[r2SCAN+U] FeF4 (Cmcm): V/N = 14.8 Å³/atom
[r2SCAN+rVV10] Cs2VSb2 (Ibam): mass density = 4.40 g/cm³, decomposition energy ΔE_d (compound minus competing phases) = 77 meV per atom, cohesive energy = 2.88 eV/atom